Task: estimate the DD-r2SCAN result for a substitutional Mo atom in cubic diamond (carbon) (total magnetization (μB): 1 for q = +1, 2 for q = 0) (remark: other motions may carry the capture; such barriers missed their lab check, and real ones can be far lower).
Answer: Marcus barrier for hole capture in charge state 0 1.27 eV

Task: estimate the HSE06 result for Mn on Si's site in diamond cubic Si [Fd-3m] (net spin 3 μB at charge 0 and 4 μB at charge -1) (remark: may be a broken-symmetry spin state; such barriers missed their lab check, and real ones can be far lower).
Answer: Marcus electron-capture barrier, q = 0 0.42 eV and Marcus barrier for hole capture in charge state -1 0.64 eV

Task: estimate the r2SCAN result for interstitial N in β-Si3N4 [P63/m] (net spin 0 μB at charge -1 and 1 μB at charge -2, in a metastable form at charge -1) (remark: one charge is never the lowest (negative U); from an extrapolated curve; such barriers missed their lab check, and real ones can be far lower).
Answer: Marcus electron-capture barrier, q = -1 0.07 eV and Marcus barrier for hole capture in charge state -2 0.07 eV

Q: What does HSE06 give for C on O's site next to interstitial H in monoclinic HfO2 [P21/c] (on the O site with 4 Hf neighbours at a mean 2.20 Å, net spin 1 μB at charge -2 and 0 μB at charge -3) (remark: one charge is never the lowest (negative U); the pair isn't bound at some charges; the host also self-traps holes; such barriers missed their lab check, and real ones can be far lower)?
A: The Marcus barrier for hole capture in charge state -3 is 1.24 eV.

Task: estimate the DD-r2SCAN result for a vacancy of O next to a vacancy of O in bixbyite In2O3 [Ia-3] (net spin 1 μB at charge +3 and 0 μB at charge +2, in a metastable form at charge +3) (remark: one charge is never the lowest (negative U); the pair isn't bound at some charges; such barriers missed their lab check, and real ones can be far lower).
Answer: Marcus electron-capture barrier, q = +3 0.35 eV

Task: estimate the HSE06 result for a Li-on-Ga substitution in β-gallium oxide (4-fold O-coordinated Ga site, mean distance 1.84 Å, total magnetic moment 1 μB for q = -1 and 0 μB for q = -2, metastable configuration for q = -2) (remark: other motions may carry the capture; the carrier moves to other atoms on the way, and a lower barrier may exist; the host also self-traps holes; such barriers missed their lab check, and real ones can be far lower).
Answer: Marcus barrier for hole capture in charge state -2 0.07 eV

Task: estimate the HISS result for a Mo-on-Ga substitution in wurtzite gallium nitride [P6$_{3}$mc] (total magnetization (μB): 0 for q = +3, 1 for q = +2) (remark: such barriers missed their lab check, and real ones can be far lower).
Answer: Marcus electron-capture barrier, q = +3 1.95 eV, classical activation energy for hole capture at charge +2, from the CC diagram 0.02 eV and Marcus barrier for hole capture in charge state +2 0.02 eV

Task: estimate the r2SCAN result for a Fe interstitial defect in 4H-silicon carbide (net spin moment: 3 μB for charge +1, 2 μB for charge 0, metastable defect configuration for charge 0) (remark: such barriers missed their lab check, and real ones can be far lower).
Answer: Marcus barrier for hole capture in charge state 0 0.63 eV

Task: estimate the DD-r2SCAN result for a Ge vacancy defect next to a F interstitial defect in zinc blende Si$_{0.5}$Ge$_{0.5}$ [F$\bar{4}$3m] (ordered compound, not a random alloy, M$_{tot}$(q = +1) = 0 μB, M$_{tot}$(q = 0) = 1 μB) (remark: the same atoms are lower as another defect; one charge is never the lowest (negative U); other motions may carry the capture; such barriers missed their lab check, and real ones can be far lower).
Answer: Marcus electron-capture barrier, q = +1 1.26 eV

Q: What does HISS give for a P-on-O substitution in IGZO [P2/m] (ordered-cation cell, O site, neighbours 3 In + 1 Zn, d$_{avg}$ = 2.12 Å, M = 0 μB (q = +7), M = 1 μB (q = +6), metastable at q = +7) (remark: it has rearranged away from the named sites; one charge is never the lowest (negative U); an unsure charge correction; one vibration describes it poorly; from an extrapolated curve; such barriers missed their lab check, and real ones can be far lower)?
A: The Marcus electron-capture barrier, q = +7 is 0.23 eV and the Marcus barrier for hole capture in charge state +6 is 0.02 eV.

Task: estimate the r2SCAN result for a W-on-Zr substitution in m-zirconia (total magnetization (μB): 0 for q = +2, 1 for q = +1) (remark: such barriers missed their lab check, and real ones can be far lower).
Answer: Marcus electron-capture barrier, q = +2 0.29 eV

Q: What does HISS give for a Se-on-O substitution in sapphire (alumina) (net spin 1 μB at charge +3 and 0 μB at charge +2, in a metastable form at charge +3 and +2) (remark: one charge is never the lowest (negative U); one vibration describes it poorly; such barriers missed their lab check, and real ones can be far lower)?
A: The Marcus electron-capture barrier, q = +3 is 1.75 eV, the classical activation energy for hole capture at charge +2, from the CC diagram is 0.44 eV and the Marcus barrier for hole capture in charge state +2 is 0.07 eV.